We ran DFT-r2SCAN on B2O3 [No. 169] and found that its density ρ is 3.22 g cm⁻³ and its crystal binding energy relative to isolated atoms is 6.64 eV atom⁻¹. Experiment gives B2O3 (amorphous) a density of 1.8 g/cm³ (ambient conditions). Experiment gives B2O3 (phase not stated) a cohesive energy of 6.467 eV per atom (heats of formation). We ran r²SCAN+rVV10 on Sc2VTe5 [C2/c] and found that its density ρ is 5.67 g cm⁻³, its energy relative to competing phases is 124 meV/atom and its crystal binding energy relative to isolated atoms is 4.22 eV atom⁻¹. We ran DFT-r2SCAN on KCo3Ru4O12 [P-1] and found that its density ρ is 5.77 g cm⁻³, its energy relative to competing phases is 148 meV/atom, its crystal binding energy relative to isolated atoms is 4.86 eV atom⁻¹ and its DOS at EF is 0.23 per eV per atom. When F2MoO4Ti [No. 6] is calculated with r²SCAN+rVV10, the density ρ is 4.26 g cm⁻³, the energy relative to competing phases is 39 meV/atom and the crystal binding energy relative to isolated atoms is 5.81 eV atom⁻¹. When Cu3MoO6 [No. 206] is calculated with DFT-r2SCAN, the density ρ is 5.91 g cm⁻³, the energy relative to competing phases is 99 meV/atom and the crystal binding energy relative to isolated atoms is 4.63 eV atom⁻¹. We ran r²SCAN+U+rVV10 on calcite-type BFeO3 [No. 167] and found that its density ρ is 4.26 g cm⁻³ and its energy relative to competing phases is -24 meV/atom. When it is measured, the density is 4.28 g/cm³ (trigonal, 298 K, X-ray density). When Cu6Mo [No. 2] is calculated with DFT-r2SCAN, the density ρ is 9.30 g cm⁻³, the energy relative to competing phases is 38 meV/atom, the crystal binding energy relative to isolated atoms is 4.10 eV atom⁻¹ and the DOS at EF is 0.33 per eV per atom. We ran DFT-r2SCAN on Mo3Mn [P4/nmm] and found that its density ρ is 9.35 g cm⁻³, its energy relative to competing phases is 53 meV/atom, its crystal binding energy relative to isolated atoms is 4.98 eV atom⁻¹ and its DOS at EF is 0.48 per eV per atom. We ran r²SCAN+rVV10 on BaHfSe3 [No. 62] and found that its density ρ is 6.65 g cm⁻³ and its crystal binding energy relative to isolated atoms is 5.32 eV atom⁻¹. When Nb2V4O9 [P3c1] is calculated with DFT-r2SCAN, the density ρ is 5.46 g cm⁻³, the energy relative to competing phases is 54 meV/atom and the crystal binding energy relative to isolated atoms is 6.41 eV atom⁻¹. When Ni4Si3 [No. 63] is calculated with DFT-r2SCAN, the density ρ is 6.34 g cm⁻³, the energy relative to competing phases is 79 meV/atom, the crystal binding energy relative to isolated atoms is 5.08 eV atom⁻¹ and the DOS at EF is 0.55 per eV per atom. We ran DFT-r2SCAN on Ba3Ir2O9 [No. 167] and found that its density ρ is 7.65 g cm⁻³, its energy relative to competing phases is -27 meV/atom and its crystal binding energy relative to isolated atoms is 5.19 eV atom⁻¹.